| formula | space group | case | theory | remark | result |
|---|---|---|---|---|---|
| HfZrO4 | Cmmm | Rh on Hf's site | DFT (r2SCAN) | - | Bader charge of the Rh atom in charge state -3 0.80 e; Bader charge of the Rh atom in charge state -5 -0.16 e |
| CaF2 | Fm-3m | Rh on Ca's site | DFT (r2SCAN) | - | Bader charge of the Rh atom in charge state -3 -0.53 e; Bader charge of the Rh atom in charge state -5 -1.70 e |
| MgZnSe2 | P-4m2 | Rh on Zn's site, an ordered alloy | r2SCAN+rVV10 | - | Bader charge of the Rh atom in charge state +2 0.42 e; Bader charge of the Rh atom in charge state +1 0.43 e; Bader charge of the Rh atom in charge state 0 0.45 e; Bader charge of the Rh atom in charge state -1 0.21 e |
| Rh(111) + adatom | - | added Rh atom (originally bonded to 3 Rh) carrying 3 acac, 1.55 nm² surface cell | r2SCAN+rVV10 | a state may be metastable; crowded by its periodic images; its electronic state is in doubt; r2SCAN+rVV10's magnetism here may be an artefact | Rh Bader charge 0.92 e; summed ligand Bader charge -2.10 e; outward atomic displacement of Rh 0.48 Å; minimum Rh-surface bond length 2.57 Å; CN of Rh to the surface (remaining bonds, excluding ligands) 2 |
| GaSb-I | - | rhodium incorporated on the gallium sublattice (Rh_Ga) | r2SCAN+rVV10 | - | Bader charge of the Rh atom in charge state 0 -0.49 e; Bader charge of the Rh atom in charge state -1 -0.54 e |
| ordered Ga0.875Al0.125As | F-43m | rhodium incorporated on the aluminum sublattice (Rh_Al), ordered alloy | DFT (r2SCAN) | this charge state isn't settled | Bader charge of the Rh atom in charge state 0 -0.12 e; Bader charge of the Rh atom in charge state -1 -0.14 e |